hydrogen-terminated diamond(100) (2×1), a single H on every dimer atom, etch step (*C)2(*CH)CH + Br(g) → (*C)2(*CH)C• + HBr(g) (Br• taking H), 1.01 nm² surface cell
functional: r2SCAN+rVV10
remark: the gas has taken charge in one state, which semilocal DFT tends to put too low; without the halogen atom's spin-orbit coupling
zero-point correction to the adsorption energy before reaction: -0.02 eV

amorphous Si<sub>3</sub>N<sub>4</sub> surface terminated with 4.3 NH<sub>2</sub> and 4.3 NH per nm², etch step (*N)SiF3 + H2O(g) → *NH + SiF3(OH)(g) (H2O breaking the last Si-N back bond; once the site has reacted with 2 HF), Si center with bond distances of 1.57, 1.58 and 1.59 Å to F and 1.68 Å to N before reaction, 1.68 Å bond cleaved, 1.16 nm² simulation cell
functional: r2SCAN+rVV10
remark: one patch of a glass that a learned potential made; one site of one small amorphous model; the reference surface relaxed to a lower form; the surface is metastable, as it has a lower form
ZPE correction to the reactant adsorption energy: 0.09 eV

(2×1)-reconstructed Si<sub>0.5</sub>Ge<sub>0.5</sub>(100) surface with each dimer atom terminated by one hydrogen atom, etch step (*Ge)(*Si)(*SiH)GeH + HCl(g) → (*Si)(*SiH)GeHCl + *GeH (HCl breaking the Ge-Ge back bond), Ge centre, starting bond lengths Ge–H 1.54 Å, Ge–Si 2.40 Å, Ge–Si 2.46 Å, Ge–Ge 2.44 Å, 2.44 Å bond cleaved, surface area per cell 1.22 nm²
functional: r2SCAN+rVV10
remark: one random arrangement of the alloy
ZPE correction to the reactant adsorption energy: 0.03 eV
change in zero-point energy from the separated reactants to the product: 0.05 eV

Ge(100)-2×1 with the dangling bond of every dimer atom saturated by one I, etch step (*Ge)2(*GeI)GeI + I2(g) → (*Ge)(*GeI)GeI2 + *GeI (I2 breaking the Ge-Ge back bond), 1.28 nm² surface cell
functional: r2SCAN+rVV10
ZPE correction to the reactant adsorption energy: 0.01 eV
change in zero-point energy from the separated reactants to the product: 0.02 eV

clean (110) surface of GaAs, reaction In(CH3)3(g) → In(CH3)2* + CH3* (dissociative adsorption; In(CH3)2 goes to the As atom and CH3 to the Ga atom) at two top atoms that face each other across a trough (bare Ga and bare As), 1.35 nm² surface cell
functional: r2SCAN+rVV10
zero-point energy correction to the adsorption energy before reaction: 0.00 eV
zero-point vibrational energy (ZPVE) correction to the reaction energy of the product relative to the separated reactants: 0.03 eV

otherwise H-covered Ge(001)-2×1, reaction B2H6(g) → BH3* + BH3(g) (dissociative adsorption; one BH3 stays on the Ga atom) at the two atoms of one dimer (bare Ge and bare Ga), 2.56 nm² cell
functional: r2SCAN+rVV10
zero-point energy correction to the adsorption energy before reaction: 0.03 eV
zero-point vibrational energy (ZPVE) correction to the reaction energy between separated reactants and separated products: -0.20 eV

ScF<sub>3</sub>(100) at its fivefold site, ligand transfer F* + Zn(CH3)2 → CH3* + ZnF(CH3), which hands CH3 to a top Sc atom (originally bonded to 5 F), 1.62 nm² surface cell
functional: r2SCAN+rVV10
zero-point correction to the adsorption energy before reaction: 0.03 eV

fluorinated α-Al2O3(0001), with 10.2 F per nm², ligand transfer F* + Ga(CH3)3 → CH3* + GaF(CH3)2, which hands CH3 to a top Al atom (originally bonded to 2 O and 2 F), 1.37 nm² cell
functional: r2SCAN+rVV10
remark: a ligand has nearly transferred in the adsorbed state; the starting site has a lower form
zero-point correction to the adsorption energy before reaction: 0.08 eV

α-AlF3(01-12) at its fivefold site, ligand transfer F* + HBr → Br* + HF, which hands Br to a top Al atom (originally bonded to 5 F), 1.92 nm² cell
functional: r2SCAN+rVV10
zero-point correction to the adsorption energy before reaction: 0.04 eV

bare m-HfO<sub>2</sub>(-111) surface, etch step *HfCl + HCl(g) → *HfCl-Cl + H (on 1 O), where Cl is shared with Hf (HCl splitting its H-Cl bond; once the site has reacted with 1 HCl), 1.31 nm² surface cell
functional: r2SCAN+rVV10
zero-point correction to the adsorption energy before reaction: 0.03 eV

LaF<sub>3</sub>(0001), ligand transfer F* + HCOOH → HCOO* + HF, which hands HCOO to a top La atom (originally bonded to 9 F), 1.33 nm² surface cell
functional: r2SCAN+rVV10
zero-point correction to the adsorption energy before reaction: 0.05 eV
zero-point vibrational energy correction to the overall reaction energy, separated reactants to separated products: -0.07 eV

H-terminated Si(110) (one H per surface Si atom), etch step H2O2(g) → H2O (near the surface, with no covalent bond to it) + O (on the site's own Si and its neighbour Si), with the surface's Si-Si (the named bond) parted (the first reaction of H2O2 near the Si-Si chain bond of (*Si)(*SiH)2Si(OH)), 1.25 nm² surface cell
functional: r2SCAN+rVV10
ZPE correction to the reactant adsorption energy: 0.05 eV
change in zero-point energy from the separated reactants to the product: 0.05 eV

fluorinated (10-10)-oriented wurtzite ZnO, fluorine areal density 11.9×10¹⁴ cm⁻², ligand transfer F* + Ga(NMe2)3 → NMe2* + GaF(NMe2)2, which hands NMe2 to a top Zn atom (originally bonded to 4 F and 1 O), 1.34 nm² surface cell
functional: r2SCAN+rVV10
remark: the surface is metastable, as it has a lower form
zero-point correction to the adsorption energy before reaction: 0.07 eV
zero-point vibrational energy correction to the overall reaction energy, separated reactants to separated products: 0.03 eV

hydroxylated (0001) surface of hexagonal La<sub>2</sub>O<sub>3</sub> with 10.0 OH groups per nm², reaction OH* + NH3 → NH2* + H2O (surface group's replacement), 1.20 nm² surface cell
functional: r2SCAN+rVV10
zero-point energy correction to the adsorption energy before reaction: 0.09 eV

H-terminated Si<sub>0.75</sub>Ge<sub>0.25</sub>(001)-(2×1) apart from the reaction site, reaction Ge2H6(g) → GeH3* + GeH3* (dissociative adsorption) at the two atoms of one dimer (bare Si and bare Si), 2.41 nm² surface cell
functional: r2SCAN+rVV10
remark: one random arrangement of the alloy
zero-point energy correction to the adsorption energy before reaction: 0.01 eV

β-Ga<sub>2</sub>O<sub>3</sub>(010) hydroxylated to 5.8 terminal OH and 5.8 bridging OH per nm², etch step *Ga + *OH + HBr(g) → *Ga-Br + H2O(g) (HBr turning OH into H2O), 1.37 nm² surface cell
functional: r2SCAN+rVV10
ZPE correction to the reactant adsorption energy: 0.05 eV
zero-point contribution to ΔE<sub>rxn</sub> from separated reactants to separated products: 0.04 eV

Cu(110) at zero adsorbate coverage, etch step CH3F(g) → CH3 (on 2 Cu) + F (on 2 Cu) (CH3F breaking its C-F bond), 1.08 nm² surface cell
functional: r2SCAN+rVV10
zero-point correction to the adsorption energy before reaction: 0.03 eV
zero-point vibrational energy correction to the reaction energy, separated reactants to product: -0.08 eV

bare anatase TiO<sub>2</sub> (001) slab, etch step *TiCl + HCl(g) → *TiCl-Cl + H (on 1 O) (HCl splitting its H-Cl bond; once the site has reacted with 1 HCl), 1.28 nm² surface cell
functional: r2SCAN+rVV10
remark: the surface is metastable, as it has a lower form
zero-point correction to the adsorption energy before reaction: 0.01 eV

α-cristobalite SiO<sub>2</sub>(101) with 4.9 single Si-OH groups per nm², reaction O-BH2* + O3 → O-BH(OOOH)* (oxidant's insertion; following O-H* + BH3 → O-BH2* + H2; the grafted B is bonded to one O of the surface), 1.63 nm² surface cell
functional: r2SCAN+rVV10
zero-point energy correction to the adsorption energy before reaction: 0.03 eV
zero-point vibrational energy (ZPVE) correction to the reaction energy of the product relative to the separated reactants: 0.20 eV

amorphous InGaZnO<sub>4</sub> with 6.9 OH/nm², reaction O-SiH2Cl* + H2O → O-SiH2(OH)* + HCl (co-reactant's ligand exchange; following O-H* + SiH2Cl2 → O-SiH2Cl* + HCl; the grafted Si is bonded to one O of the surface), 1.16 nm² surface cell
functional: r2SCAN+rVV10
remark: one patch of a glass that a learned potential made
zero-point energy correction to the adsorption energy before reaction: 0.12 eV

otherwise clean GaN(10-10), reaction N2H4(g) + Cl* → N2H3* + HCl(g) (exchange with a surface group; the molecule's H atom bonds to the surface group's Cl atom, and the rest of the molecule stays on the surface) at a surface Ga atom, a neighbouring N bears H, 1.32 nm² cell
functional: r2SCAN+rVV10
zero-point energy correction to the adsorption energy before reaction: 0.08 eV
zero-point vibrational energy (ZPVE) correction to the reaction energy between separated reactants and separated products: -0.09 eV